Simulation summary

trigonal InAlPAs [P3m1] was studied in DFT-PBEsol, where its lowest optical-branch frequency at the BZ center (negative for an imaginary mode) equals 62.54 cm⁻¹.